Computed values

1. transition state for the gas-phase protolysis reaction ReCl5 + CH3OH → Re(CH3O)Cl4 + HCl, triplet channel: ωB97X-D3(BJ) r_Re–Cl (breaking bond) 2.54 Å, Mayer bond order for the Re-Cl bond being cleaved 0.51, r_H–O (breaking bond) 1.39 Å, Mayer bond order for the H-O bond being cleaved 0.24, bond-forming Re···O distance 1.95 Å, Mayer bond order of the forming Re-O bond 0.84